Formula  System  Method  Remark  Result
2H-WSe2 (P63/mmc) doped on the Se site to Br/(Br + Se) = 6.25% (2.0×10²¹ cm⁻³)  bulk layered crystal, periodic array of neutral dopants, at the undoped r2SCAN+rVV10 lattice, no spin-orbit coupling  LAK on r2SCAN+rVV10 geometries  the same calculation in HSE06 missed its lab check  calculated ΔE_g on doping (host-like band edges) -0.131 eV
bare amorphous Al2O3  one impact of a neutral 50 eV Ar atom, incident along the normal, aimed at a point 0.1 Å from the highest Al atom, on a line that passes 0.10 Å from Al 0.5 Å below the top and 1.69 Å from O at the top, slab at 0 K, depths below the host's highest atom, negative above it  r2SCAN molecular dynamics  one trajectory, not a mean; a learned potential made the glass  lattice kinetic energy of the slab at time 0.8 fs 0.00 eV; lattice kinetic energy of the slab at time 5 fs 0.00 eV; lattice kinetic energy of the slab at time 9.2 fs 0.00 eV; lattice kinetic energy of the slab at time 13.4 fs 0.05 eV; lattice kinetic energy of the slab at time 18.6 fs 6.55 eV; lattice kinetic energy of the slab at time 19.5 fs 12.68 eV
3C-SiC  silicon interstitial, 3C polytype, charge +3, spin 1/2, about C3v symmetry, nucleus: C with 5 Si at 1.82 to 2.02 Å, 1.82 Å from the atom with the most spin  HSE  the cell is far too small for this state  ¹³C isotropic hyperfine parameter a_iso 63.7 MHz; dipolar part of the ¹³C hyperfine interaction, (A∥ − A_iso)/2 0.14 MHz; Voronoi spin population of the atom 0.009 electrons; integrated s spin density inside the atomic PAW sphere 0.008 electrons
c-Si  zinc–nickel complex (Zn_Si–Ni_i), charge -1, spin 1/2, about Cs symmetry, nucleus: Si with 1 Ni at 2.32 Å, 3 Si at 2.33 to 2.36 Å and 1 Zn at 2.52 Å, 2.32 Å from the atom with the most spin, mean of 2 alike  r2SCAN on HSE06 geometries  the isotropic part lacks core polarization  ²⁹Si a_iso -39.9 MHz; axial component b of the ²⁹Si hyperfine tensor (A∥ = a + 2b) -16.9 MHz
CH3CH2OH(ads) → CH3CH2O(ads) + H(ads) on Ru(0001) with 1.3 nm⁻² of preadsorbed 2,4-dimethylpentadienyl  1.59 nm² cell, dmpd: 2,4-dimethylpentadienyl  r2SCAN+rVV10//rev-vdW-DF2  the same calculation in rev-vdW-DF2 missed its lab check on clean surfaces' barriers; any barrier to entering the layer is left out  transition-state energy relative to the gas-phase reactant -0.22 eV
amorphous In2O3  hydroxyl's O at an O vacancy holding two H (charge +2)  HSE06 ΔSCF on r2SCAN geometries  a learned potential made the glass  1σ scatter in ΔE_B(O 1s) over 7 sites 0.45 eV
the reaction 1/3 [CuCl]3(g) + 1/2 chd(g) → Cu(s) + 1/2 C6H6(g) + HCl(g)  chd: 1,3-cyclohexadiene  CCSD(T) with measured sublimation enthalpies  -  Δ_rH(298 K) -0.01 eV
entrance-channel complex of the gas-phase HfH2F2 + AlH3 → HfH3F + AlH2F exchange reaction  singlet  ωB97X-D3(BJ)  -  S − S(separated reactants) at 298 K and 1 bar -145.2 J/(mol K); r_Hf–Al (extra reactant–reactant bond) 2.66 Å; MBO of the extra Hf–Al bond between the two reactants 0.50; r_Hf–H (extra reactant–reactant bond) 2.19 Å; MBO of the extra Hf–H bond between the two reactants 0.28; r_H–Al (extra reactant–reactant bond) 1.65 Å
an O vacancy with added H and NH2 near the interface of SiO2 on Si(001) (model 2)  0.8 Å into the Si from interface 1  TASK  one site in one model; shallow levels aren't counted; a lower structure may be missing  stable charge state throughout the Si band gap 0.00 e
Cu solute at the Σ5(210)[001] STGB in bcc W  one solute atom per 0.90 nm²  r²SCAN  only its sign was checked against measurements  ΔW_sep per solute atom (Rice-Wang), solute at the most stable site of either fracture surface, negative for embrittlement -0.77 eV; change in work of separation per area, solute in the most favourable surface site on either side of the fracture -0.14 J m⁻²
amorphous ternary oxide containing gallium and zinc in a mole ratio of 1 to 5  O atom (bonded to 1 Ga and 3 Zn; 3.84 Å from the defect) at interstitial H (charge +1; as a hydroxyl; nearest metals Zn at 2.4 Å, Ga at 2.5 Å, Zn at 2.6 Å, Zn at 2.6 Å and Zn at 2.8 Å)  HSE06 on r2SCAN geometries  such values missed their lab check; a learned potential made the glass; includes a lasting rearrangement of the glass  nuclear quadrupole coupling constant C_Q of ¹⁷O 4.12 MHz
diamond-cubic Ge  substitutional ruthenium, at the measured lattice, charge -1, spin 1/2, about C3v symmetry, nucleus: Ge with 1 Ru at 2.37 Å and 3 Ge at 2.45 Å, 2.37 Å from the atom with the most spin  PBEsol on HSE06 geometries  sensitive to the k-mesh  Voronoi spin population of the atom 0.061 electrons
wet etching of the Si-O bond of SiF3-OAl(OH)3⁻ by OH⁻ (cluster model of a silicate of Al)  3 further explicit waters, etchant at 1 mol/L, an alternative to the lowest path found, associative path  LC-ωPBE-D3(BJ)/SMD//B3LYP-D4  this method missed its lab check; continuum solvation is poor at so high a charge; the metal has fewer neighbors than in many solids, so may react far more easily than its film; the metal may hold too few waters; forms with a further bridge, which can be much lower, were left out  ΔG‡ at 25 °C (maximum rise in G from the reactants or any prior minimum) 70.5 kJ mol⁻¹
bare GaN(10-10)  N atom (bonded to 2 C and Si, and to Ga of the surface) of intact adsorbed SiH3(NiPr2), coverage 1.01 per nm²  r2SCAN on r2SCAN+rVV10 geometries  at best metastable, as a reacted form is lower  ground-state q_Bader(N) -1.46 e; final-state partial charge on N from Bader analysis, including the charge of the core hole -1.30 e; gain in QTAIM electron population of the adsorbate due to the core hole (exaggerates the charge transfer) 0.23
bare Pt(111) substrate  ordered monolayer of the thiol C6H5F9S (R-SH → RS* + ½ H2, R = 1H,1H,2H,2H-perfluorohexyl), 2.5 molecules per nm², 1 per cell  rev-vdW-DF2  this kind of calculation missed its lab check  ML thickness (top atom of uncoated substrate to top atom of film, leaving out H) 7.0 Å
gas-phase oxidative addition Rh(EtCp) + HF → RhH(EtCp)F  -  transition-state theory with Eckart tunneling on ωB97M-V//ωB97X-D3(BJ)  this method missed its lab check on rates; needs a change of spin, so may be far slower; another path, which needs no crossing of spins, may set the rate; may be far slower at low pressure  log10 of the high-pressure-limit rate constant (cm³ molecule⁻¹ s⁻¹) for the singlet pathway at 100 °C -16.8; log10 of the high-pressure-limit rate constant (cm³ molecule⁻¹ s⁻¹) for the singlet pathway at 200 °C -16.2; log10 of the high-pressure-limit rate constant (cm³ molecule⁻¹ s⁻¹) for the singlet pathway at 300 °C -15.7; log10 of the high-pressure-limit rate constant (cm³ molecule⁻¹ s⁻¹) for the singlet pathway at 400 °C -15.4